Ca₄ScSe₅ in I4/mmm, No. 139 | r2SCAN+rVV10 | daylight transmission at 10 nm thickness 91 % | spectral width of the indefinite-permittivity range 0.43 eV | mean interband ε″ (800–2500 nm) 3.9
Y₄IrTeSe₂ in P2/m, No. 10 | r2SCAN+rVV10 | V/N 25.6 A^3/atom